Simulation summary

According to r2SCAN+rVV10, the reaction O-H* + Si2Cl6 → O-Si(SiCl3)Cl2* + HCl (first ligand exchange; SiCl3 = trichlorosilyl) on hydroxylated α-Al2O3(0001) with 15.3 bridging OH/nm² (surface cell area 1.37 nm²) (remark: not checked against measurements; that state lies past the path's highest saddle) has an adsorption energy of the reactant before it reacts (negative values mean binding) of -0.59 eV.

At the r2SCAN+rVV10 level, the etch step *NH + HCl(g) → Cl (on 1 Zr) + *NH-H (HCl splitting its H-Cl bond; once the site has reacted with 1 HCl) on clean (100) surface of ZrN (surface unit cell of 1.36 nm²) (remark: not checked against measurements) shows a ΔE_ads before reaction (negative if bound) of -0.72 eV and an E(product) − E(separated reactants) of -2.29 eV.

At the rev-vdW-DF2//r2SCAN+rVV10 level, the reaction Ge2H6(g) → GeH3* + GeH3* (dissociative adsorption; GeH3 goes to the Si atom and GeH3 to the Ge atom) at the two atoms of one dimer (bare Si and bare Ge) on strained Si0.5Ge0.5(001)-(2×1):H, lattice-matched in plane to Si (−2.0%), with the reaction site excluded from the H coverage (surface cell area 2.36 nm²) (remark: not checked against measurements; one random arrangement of the alloy) shows an adsorption energy of the reactant before it reacts (negative values mean binding) of -0.58 eV and a best-site reaction energy, separated reactants to product (best of the sites found) of -2.03 eV.

According to RPBE//r2SCAN+rVV10, the etch step (*Si)GeBr3 + HF(g) → *SiH + GeBr3F(g) (HF breaking the last Ge-Si back bond) on Si(111), with one H on each top Si atom (1.15 nm² cell) (remark: not checked against measurements) has a ΔE_ads before reaction (negative if bound) of -0.05 eV, an energy change of reaction, separated reactants to products after desorption of -0.34 eV, a reaction energy from the separated reactants to the adsorbed products, before desorption of -0.16 eV and a desorption energy of the product molecule of -0.18 eV.

According to r2SCAN+rVV10, the ligand transfer F* + SiCl2(CH3)2 → Cl* + SiFCl(CH3)2, which hands Cl to a top Zr atom (originally bonded to 5 F and 3 O) on F-terminated m-ZrO2(-111) (18.0 F nm⁻²) (surface unit cell of 1.33 nm²) (remark: not checked against measurements; the starting site has a lower form; the surface is metastable, as it has a lower form) has a ΔE_ads before reaction (negative if bound) of -0.56 eV, a reaction energy from the separated reactants to the adsorbed products, before desorption of -0.49 eV and a ΔEr between separated reactants and separated products, surface in its lowest-lying structure found of -0.07 eV.

According to RPBE//r2SCAN+rVV10, the ligand transfer F* + BCl3 → Cl* + BFCl2, which hands Cl to a top Hf atom (originally bonded to 5 F and 3 O) on fluorinated monoclinic HfO2(-111), with 18.3 F per nm² (1.31 nm² cell) (remark: not checked against measurements; the starting site has a lower form; the surface is metastable, as it has a lower form) has a ΔE_ads before reaction (negative if bound) of 0.33 eV and a ΔEr between separated reactants and separated products, surface in its lowest-lying structure found of 0.02 eV.

At the r2SCAN+rVV10 level, the etch step (*C)3SiH + H2O(g) → (*C)2SiH(OH) + *CH (H2O breaking the Si-C back bond) on 4H-SiC(0001), with one H on each top Si atom (0.98 nm² cell) (remark: not checked against measurements; on the hexagonally stacked one of this polytype's two terraces) shows a ΔE_ads prior to reaction (< 0 when bound) of -0.10 eV and an E(product) − E(separated reactants) of 0.90 eV.

According to rev-vdW-DF2//r2SCAN+rVV10, the etch step (*N)2SiF2 + FNO(g) → (*N)SiF3 + *N(NO) (FNO breaking the Si-N back bond; once the site has reacted with 1 HF) on amorphous Si3N4 with 4.3 F and 4.3 NH per nm² (at the Si that starts bonded to F at 1.58, F at 1.58, N at 1.72 and N at 1.74 Å, whose 1.72 Å bond breaks, 1.16 nm² cell) (remark: not checked against measurements; one patch of a glass that a learned potential made; one site of one small amorphous model; the surface is metastable, as it has a lower form) has a ΔE_ads prior to reaction (< 0 when bound) of -0.41 eV and an energy change on forming the product from the separated reactants at the most favourable site identified of -1.40 eV.

According to rev-vdW-DF2//r2SCAN+rVV10, the etch step (*O)SiF3 + HCl(g) → *OH + SiClF3(g) (HCl breaking the last Si-O back bond; once the site has reacted with 2 HF) on amorphous SiO2 with 4.1 OH per nm² (at a site where one Si atom starts bonded to F at 1.57, F at 1.57, F at 1.57, O at 1.59 Å, 1.45 nm² cell) (remark: not checked against measurements; one patch of a glass that a learned potential made; one site of one small amorphous model; the surface is metastable, as it has a lower form) has a ΔE_ads before reaction (negative if bound) of -0.57 eV, an energy change of reaction, separated reactants to products after desorption of 0.62 eV, a best-site net reaction energy including product desorption, relative to the separated reactants of 0.40 eV and a reaction energy from the separated reactants to the adsorbed products, before desorption of 0.32 eV.

At the HSE06-D3(BJ)//r2SCAN+rVV10 level, the reaction H2O(g) → OH* + H* (dissociative adsorption) at two bonded surface atoms (bare Ge and bare Ge) on otherwise H-terminated Ge(110) (surface cell area 1.36 nm²) (remark: not checked against measurements) shows an adsorption energy of the reactant before it reacts (negative values mean binding) of -0.66 eV and an energy of the product relative to the separated reactants of -1.34 eV.

At the RPBE//r2SCAN+rVV10 level, the reaction O-H* + MoO2Cl2 → O-MoO2Cl* + HCl (first ligand exchange) on hydroxylated β-Ga2O3(010) with 5.8 terminal and 5.8 bridging OH/nm² (surface cell area 1.37 nm²) (remark: not checked against measurements) shows an adsorption energy of the reactant before it reacts (negative values mean binding) of -0.12 eV, an energy change on going from the separated reactants to the separated products of 0.17 eV, an E(separated products, best site found) − E(separated reactants) of 0.14 eV, a reaction energy from separated reactants to adsorbed products, before desorption of 0.33 eV and a desorption energy E_des (gaseous product) of -0.16 eV.

According to RPBE//r2SCAN+rVV10, the etch step *NH + HCl(g) → Cl (on 1 Ti) + *NH-H (HCl splitting its H-Cl bond; once the site has reacted with 1 HCl) on bare TiN(100) (1.16 nm² cell) (remark: not checked against measurements) has a ΔE_ads before reaction (negative if bound) of -0.12 eV and an E(product) − E(separated reactants) of -0.15 eV.